Calculated properties

Crystal	Theory	Result
I4/mcm Mo5Si3(101) on P4/ncc Sr3SiO5(110)	r2SCAN+rVV10	smallest cross-interface atomic separation 1.96 Å; dipole potential step across the interface 2.69 eV
Heusler Co₂MnGe(100) on top of orthorhombic PdSe₂(001)	r2SCAN+rVV10	smallest cross-interface atomic separation 2.33 Å; dipole potential step across the interface -0.481 eV
hexagonal Ti(10-10) on top of tetragonal Sr₄P₂O(001), coincidence cell 2	r2SCAN+rVV10	smallest cross-interface atomic separation 2.54 Å; dipole potential step across the interface 2.15 eV
P63/mmc Re(10-11) on Ia-3 Sc2O3(110)	r2SCAN+rVV10	smallest cross-interface atomic separation 2.00 Å; dipole potential step across the interface 2.67 eV
cubic LaH₂(110) on top of cubic AlP(110)	r2SCAN+rVV10	smallest cross-interface atomic separation 2.58 Å; dipole potential step across the interface -2.48 eV
orthorhombic PtSi(011) on top of palmierite-type Ba₃V₂O₈(0001)	r2SCAN+rVV10	smallest cross-interface atomic separation 1.70 Å; dipole potential step across the interface 3.88 eV
cubic ZnSe(110) on top of orthorhombic Sr₂In₂O₅(100)	r2SCAN+rVV10	smallest cross-interface atomic separation 1.82 Å
hexagonal MnBi(10-10) on top of rock-salt KI(110)	r2SCAN+rVV10	smallest cross-interface atomic separation 2.84 Å; dipole potential step across the interface 1.25 eV